Relaxed structures from a DFT study of these cases:
- atomic N on the Ni/Si-terminated NiSi(010) surface; axes b < a < c, 1.7 N atoms/nm²
- subsurface interstitial N under the Ni/Si-terminated NiSi(010) surface; axes b < a < c, 1.7 N atoms/nm²
- inward diffusion of N at the Ni/Si-terminated NiSi(010) surface; axes b < a < c, 1.7 N atoms/nm²
- outward diffusion of N at the Ni/Si-terminated NiSi(010) surface; axes b < a < c, 1.7 N atoms/nm²
- the transition state for diffusion of N into the Ni/Si-terminated NiSi(010) surface; axes b < a < c, 1.7 N atoms/nm²

They can include metastable forms, forms that only their symmetry keeps from distorting, and reference structures, such as a clean host or a free molecule. Many lattices were held, and may come from another functional. Learned potentials proposed many of the starting structures, and made any amorphous part.

A slab (1 N, 28 Ni and 28 Si atoms), relaxed in rev-vdW-DF2 with the first 16 atoms held:
57
Lattice="7.6088 0 0 -0.6272 7.5829 0 0 0 23.6" pbc="T T F"
Ni 6.301 1.15 5.5
Ni 0.941 2.583 5.5
Si 3.208 2.787 5.5
Si 6.317 3.427 5.5
Ni 2.183 4.942 5.5
Ni 4.431 6.374 5.5
Si 6.699 6.578 5.5
Si 2.199 7.218 5.5
Si 4.782 0.365 7.181
Si 0.283 1.005 7.181
Ni 2.55 1.209 7.181
Ni 4.799 2.641 7.181
Si 0.664 4.156 7.181
Si 3.774 4.796 7.181
Ni 6.041 5 7.181
Ni 0.681 6.433 7.181
Si 3.196 2.787 8.838
Si 6.324 3.409 8.825
Si 6.688 6.59 8.83
Si 2.208 7.209 8.839
Ni 6.29 1.139 8.871
Ni 0.931 2.568 8.88
Ni 2.173 4.933 8.883
Ni 4.424 6.366 8.862
Si 4.77 0.366 10.527
Si 0.277 0.984 10.536
Ni 2.557 1.208 10.527
Ni 4.804 2.641 10.518
Si 0.625 4.162 10.515
Si 3.795 4.769 10.51
Ni 6.048 5.002 10.489
Ni 0.674 6.444 10.517
Ni 2.177 4.929 12.126
Ni 6.286 1.142 12.215
Ni 0.942 2.581 12.157
Si 3.222 2.774 12.218
Si 6.3 3.413 12.194
Ni 4.423 6.364 12.17
Si 6.687 6.57 12.202
Si 2.217 7.206 12.196
Si 0.314 0.999 13.83
Si 0.661 4.179 13.823
Si 3.744 4.792 13.831
Ni 6.043 4.984 13.791
Si 4.79 0.332 13.911
Ni 2.572 1.189 13.87
Ni 0.683 6.45 13.858
Ni 4.784 2.639 13.956
Ni 6.347 1.07 15.424
Ni 0.874 2.581 15.369
Ni 2.132 4.911 15.399
Ni 4.406 6.284 15.448
Si 3.121 2.859 15.525
Si 2.295 7.17 15.526
Si 6.369 3.442 15.565
Si 6.799 6.603 15.643
N 5.955 5.115 15.995

A slab (1 N, 28 Ni and 28 Si atoms), relaxed in rev-vdW-DF2 with the first 16 atoms held:
57
Lattice="7.6088 0 0 -0.6272 7.5829 0 0 0 23.6" pbc="T T F"
Ni 6.301 1.15 5.5
Ni 0.941 2.583 5.5
Si 3.208 2.787 5.5
Si 6.317 3.427 5.5
Ni 2.183 4.942 5.5
Ni 4.431 6.374 5.5
Si 6.699 6.578 5.5
Si 2.199 7.218 5.5
Si 4.782 0.365 7.181
Si 0.283 1.005 7.181
Ni 2.55 1.209 7.181
Ni 4.799 2.641 7.181
Si 0.664 4.156 7.181
Si 3.774 4.796 7.181
Ni 6.041 5 7.181
Ni 0.681 6.433 7.181
Si 3.197 2.792 8.835
Si 6.33 3.425 8.845
Si 6.683 6.578 8.836
Si 2.202 7.197 8.823
Ni 6.296 1.149 8.865
Ni 0.927 2.577 8.879
Ni 2.174 4.92 8.871
Ni 4.423 6.354 8.878
Si 4.737 0.398 10.476
Si 0.277 0.982 10.539
Ni 2.522 1.227 10.494
Ni 4.8 2.647 10.538
Si 3.791 4.746 10.525
Ni 0.695 6.429 10.497
Si 0.694 4.157 10.57
Ni 6.074 4.991 10.55
Ni 4.429 6.386 12.048
Si 2.236 7.196 12.128
Ni 6.276 1.109 12.154
Si 3.164 2.706 12.227
Si 6.277 3.403 12.199
Si 6.708 6.519 12.238
Ni 0.864 2.64 12.298
Ni 2.301 4.893 12.252
Si 0.269 0.888 13.786
N 5.602 4.003 13.773
Ni 0.824 6.488 13.824
Si 4.835 0.129 13.9
Ni 2.568 1.089 13.868
Ni 4.675 2.305 13.898
Si 4.114 5.034 13.907
Si 0.778 4.253 13.962
Ni 6.475 5.487 14.836
Ni 0.829 2.478 15.303
Ni 2.403 4.888 15.344
Ni 6.337 1.041 15.426
Si 3.085 2.777 15.407
Si 6.236 3.336 15.509
Ni 4.34 6.453 15.709
Si 2.157 7.216 15.736
Si -0.28 7.175 16.044

A slab (1 N, 28 Ni and 28 Si atoms), relaxed in rev-vdW-DF2 with the first 16 atoms held:
57
Lattice="7.6088 0 0 -0.6272 7.5829 0 0 0 23.6" pbc="T T F"
Ni 6.301 1.15 5.5
Ni 0.941 2.583 5.5
Si 3.208 2.787 5.5
Si 6.317 3.427 5.5
Ni 2.183 4.942 5.5
Ni 4.431 6.374 5.5
Si 6.699 6.578 5.5
Si 2.199 7.218 5.5
Si 4.782 0.365 7.181
Si 0.283 1.005 7.181
Ni 2.55 1.209 7.181
Ni 4.799 2.641 7.181
Si 0.664 4.156 7.181
Si 3.774 4.796 7.181
Ni 6.041 5 7.181
Ni 0.681 6.433 7.181
Si 3.196 2.792 8.837
Si 6.317 3.419 8.845
Si 6.68 6.579 8.838
Si 2.214 7.213 8.835
Ni 6.293 1.143 8.875
Ni 0.928 2.572 8.87
Ni 2.175 4.929 8.876
Ni 4.423 6.363 8.862
Si 4.763 0.388 10.513
Si 0.278 1.003 10.543
Ni 2.548 1.222 10.519
Ni 4.797 2.652 10.538
Si 0.635 4.139 10.537
Si 3.777 4.776 10.532
Ni 6.053 4.987 10.543
Ni 0.69 6.438 10.49
Ni 4.415 6.403 12.076
Ni 6.296 1.14 12.242
Ni 0.93 2.568 12.231
Si 3.206 2.773 12.225
Si 6.307 3.41 12.242
Ni 2.146 4.929 12.168
Si 6.746 6.597 12.176
Si 2.173 7.219 12.204
Si 0.279 0.97 13.938
Ni 2.602 1.15 13.933
Si 0.685 4.174 13.918
Ni 6.111 5.014 13.862
Ni 0.682 6.456 13.948
Si 4.812 0.35 13.985
Ni 4.735 2.71 13.972
Si 3.509 4.704 13.992
N 4.535 6.11 14.1
Ni 6.29 1.153 15.503
Ni 0.927 2.529 15.453
Si 6.429 3.433 15.559
Ni 2.043 4.918 15.637
Si 3.16 2.862 15.697
Si 6.702 6.651 15.732
Si 2.106 7.249 15.721
Ni 4.269 6.586 15.941

A slab (1 N, 28 Ni and 28 Si atoms), relaxed in rev-vdW-DF2 with the first 16 atoms held:
57
Lattice="7.6088 0 0 -0.6272 7.5829 0 0 0 23.6" pbc="T T F"
Ni 6.301 1.15 5.5
Ni 0.941 2.583 5.5
Si 3.208 2.787 5.5
Si 6.317 3.427 5.5
Ni 2.183 4.942 5.5
Ni 4.431 6.374 5.5
Si 6.699 6.578 5.5
Si 2.199 7.218 5.5
Si 4.782 0.365 7.181
Si 0.283 1.005 7.181
Ni 2.55 1.209 7.181
Ni 4.799 2.641 7.181
Si 0.664 4.156 7.181
Si 3.774 4.796 7.181
Ni 6.041 5 7.181
Ni 0.681 6.433 7.181
Si 3.191 2.795 8.831
Si 6.319 3.419 8.843
Si 6.679 6.577 8.838
Si 2.212 7.213 8.837
Ni 6.295 1.142 8.872
Ni 0.926 2.572 8.869
Ni 2.169 4.929 8.881
Ni 4.421 6.361 8.856
Si 4.768 0.388 10.505
Si 0.289 1.004 10.542
Ni 2.552 1.229 10.521
Ni 4.794 2.65 10.52
Si 3.78 4.775 10.531
Ni 6.049 4.981 10.544
Ni 0.686 6.43 10.487
Si 0.632 4.119 10.553
Ni 2.159 4.92 12.147
Ni 4.429 6.416 12.08
Ni 6.305 1.135 12.221
Si 3.197 2.795 12.234
Si 6.274 3.39 12.236
Si 6.741 6.592 12.166
Si 2.178 7.22 12.17
Ni 0.912 2.551 12.278
Ni 6.071 5.02 13.78
Ni 0.754 6.427 13.837
Si 4.772 0.426 13.888
Si 0.618 4.193 13.886
Si 0.231 0.814 13.982
Ni 2.593 1.13 13.962
Ni 4.698 2.747 13.98
Si 3.491 4.745 14.027
N 4.463 6.221 14.156
Ni 0.847 2.487 15.344
Ni 6.212 1.142 15.464
Si 6.449 3.433 15.588
Ni 1.955 4.869 15.622
Si 1.999 7.148 15.646
Si 3.02 2.718 15.766
Si 5.207 6.49 15.839
Ni 4.535 4.305 16.191

A slab (1 N, 28 Ni and 28 Si atoms), relaxed in rev-vdW-DF2 with the first 16 atoms held:
57
Lattice="7.6088 0 0 -0.6272 7.5829 0 0 0 23.6" pbc="T T F"
Ni 6.301 1.15 5.5
Ni 0.941 2.583 5.5
Si 3.208 2.787 5.5
Si 6.317 3.427 5.5
Ni 2.183 4.942 5.5
Ni 4.431 6.374 5.5
Si 6.699 6.578 5.5
Si 2.199 7.218 5.5
Si 4.782 0.365 7.181
Si 0.283 1.005 7.181
Ni 2.55 1.209 7.181
Ni 4.799 2.641 7.181
Si 0.664 4.156 7.181
Si 3.774 4.796 7.181
Ni 6.041 5 7.181
Ni 0.681 6.433 7.181
Si 6.325 3.389 8.824
Si 6.687 6.576 8.844
Si 2.21 7.229 8.848
Ni 6.294 1.133 8.885
Ni 0.943 2.56 8.874
Si 3.206 2.771 8.853
Ni 2.163 4.934 8.851
Ni 4.407 6.376 8.893
Ni 6.058 4.945 10.401
Si 0.287 1.004 10.549
Si 0.691 4.146 10.542
Si 3.713 4.75 10.521
Ni 0.715 6.447 10.514
Si 4.769 0.378 10.556
Ni 2.563 1.218 10.581
Ni 4.79 2.652 10.584
Ni 4.373 6.345 12.152
Ni 6.336 1.1 12.261
Ni 0.894 2.615 12.271
Si 3.216 2.799 12.296
Si 6.287 3.451 12.319
Ni 2.164 4.904 12.301
Si 6.951 6.681 12.313
Si 2.206 7.186 12.263
N 5.959 5.256 12.41
Si 4.8 0.329 13.937
Ni 2.587 1.18 13.918
Si 0.304 0.989 14.014
Ni 4.814 2.62 13.965
Si 0.774 4.083 14.107
Si 3.804 4.771 14.051
Ni 0.749 6.422 14.105
Ni 6.158 4.833 14.365
Ni 4.422 6.366 15.544
Ni 6.272 1.039 15.565
Ni 1.029 2.421 15.63
Ni 2.242 4.868 15.637
Si 3.267 2.754 15.681
Si 6.699 6.627 15.711
Si 2.33 7.239 15.678
Si 6.503 3.226 15.806

A slab (1 N, 28 Ni and 28 Si atoms), relaxed in rev-vdW-DF2 with the first 16 atoms held:
57
Lattice="7.6088 0 0 -0.6272 7.5829 0 0 0 23.6" pbc="T T F"
Ni 6.301 1.15 5.5
Ni 0.941 2.583 5.5
Si 3.208 2.787 5.5
Si 6.317 3.427 5.5
Ni 2.183 4.942 5.5
Ni 4.431 6.374 5.5
Si 6.699 6.578 5.5
Si 2.199 7.218 5.5
Si 4.782 0.365 7.181
Si 0.283 1.005 7.181
Ni 2.55 1.209 7.181
Ni 4.799 2.641 7.181
Si 0.664 4.156 7.181
Si 3.774 4.796 7.181
Ni 6.041 5 7.181
Ni 0.681 6.433 7.181
Ni 0.947 2.557 8.849
Si 6.322 3.412 8.826
Si 6.661 6.598 8.816
Si 2.202 7.21 8.835
Ni 6.28 1.136 8.854
Si 3.208 2.81 8.863
Ni 2.197 4.932 8.908
Ni 4.403 6.364 8.89
Si 0.594 4.141 10.432
Ni 0.649 6.48 10.443
Si 4.768 0.363 10.544
Si 0.271 0.999 10.526
Ni 2.551 1.207 10.519
Ni 4.841 2.616 10.485
Ni 6.041 5.008 10.52
Si 3.794 4.787 10.597
Ni 6.32 1.169 12.203
Ni 0.834 2.534 12.228
Si 3.239 2.516 12.24
Si 6.299 3.444 12.245
N 3.117 4.301 12.193
Ni 4.576 6.504 12.204
Ni 1.35 5.044 12.335
Si 6.816 6.559 12.268
Si 2.212 7.167 12.274
Si 3.782 4.794 13.809
Si 4.807 0.365 13.913
Si 0.222 1.048 13.974
Ni 2.527 1.204 13.957
Ni 4.82 2.612 13.964
Ni 6.019 4.979 13.961
Ni 0.567 6.508 14.128
Si 0.526 4.097 14.161
Ni 2.189 4.934 15.397
Ni 4.345 6.331 15.448
Si 3.146 2.903 15.506
Ni 6.222 1.12 15.569
Ni 0.876 2.493 15.609
Si 2.258 7.19 15.568
Si 6.285 3.397 15.72
Si 6.552 6.66 15.663

A slab (1 N, 28 Ni and 28 Si atoms), relaxed in rev-vdW-DF2 with the first 16 atoms held:
57
Lattice="7.6088 0 0 -0.6272 7.5829 0 0 0 23.6" pbc="T T F"
Ni 6.301 1.15 5.5
Ni 0.941 2.583 5.5
Si 3.208 2.787 5.5
Si 6.317 3.427 5.5
Ni 2.183 4.942 5.5
Ni 4.431 6.374 5.5
Si 6.699 6.578 5.5
Si 2.199 7.218 5.5
Si 4.782 0.365 7.181
Si 0.283 1.005 7.181
Ni 2.55 1.209 7.181
Ni 4.799 2.641 7.181
Si 0.664 4.156 7.181
Si 3.774 4.796 7.181
Ni 6.041 5 7.181
Ni 0.681 6.433 7.181
Si 6.714 6.715 8.744
Si 6.327 3.381 8.804
Ni 4.396 6.35 8.848
Si 2.175 7.192 8.842
Ni 6.262 1.132 8.889
Ni 0.905 2.563 8.891
Si 3.15 2.734 8.853
Ni 2.231 4.892 8.943
Ni 6.305 5.186 10.219
Ni 4.598 2.326 10.503
Si 4.751 0.163 10.625
Si 0.189 0.999 10.62
Ni 2.466 1.128 10.58
Si 0.701 4.167 10.569
Ni 0.682 6.493 10.598
Si 3.788 4.979 10.688
N 5.182 4 11.101
Ni 6.196 1.12 12.298
Ni 0.755 2.62 12.268
Si 3.062 2.661 12.314
Ni 2.143 4.894 12.29
Si 6.611 6.538 12.31
Si 6.118 3.4 12.446
Si 2.076 7.217 12.36
Ni 4.296 6.439 12.502
Si 0.153 0.997 14.004
Ni 2.407 1.208 14.046
Si 0.57 4.167 14.001
Si 3.672 4.77 14.048
Ni 0.569 6.432 14.005
Si 4.663 0.441 14.084
Ni 4.65 2.657 14.06
Ni 5.959 5.011 14.064
Ni 6.189 1.143 15.613
Ni 0.784 2.565 15.56
Ni 2.041 4.914 15.58
Ni 4.297 6.369 15.555
Si 3.033 2.847 15.704
Si 6.278 3.421 15.698
Si 6.574 6.671 15.683
Si 2.138 7.175 15.665
